YNi2Si (space group #194); r²SCAN; electric field gradient (EFG) V_zz at silicon nuclei 4.20 ×10²¹ V/m²; silicon electric field gradient (EFG) asymmetry parameter 0.00
Ti9Ni2Ru18B8 (space group #127); r²SCAN; site-resolved magnetic moment (Ni) 0.93 μ_B
Rb2ThPuS4 (space group #10); r²SCAN+rVV10; plasma energy 0.86 eV; root mean square (RMS) electron velocity on the Fermi surface 1.66 ×10⁵ m/s; ρ_0λ product 126 ×10⁻¹⁶ Ω m²; ħω_p,min 0.35 eV; plasma frequency along the direction where it is highest 1.06 eV; ρ × λ (best axis) 77.9 ×10⁻¹⁶ Ω m²
La6Co3Ge (space group #11); r²SCAN; formation enthalpy -0.13 eV atom⁻¹
V2OF5 (space group #1); r²SCAN+U; hull distance 0.0 meV/atom; crystal density 3.51 g/cm3
Rb2Cd3ZnF12 (space group #166); r²SCAN; magnetization 0.072 T; spin polarisation P(E_F) -95 %
LaNi9Ge4 (space group #140); r²SCAN; Ge quadrupolar coupling constant C_Q (absolute value) 22.4 MHz; highest Ge NQR frequency 3.71 MHz
Cs2CeNp3O12 (space group #166); HSE06; calculated band gap 3.35 eV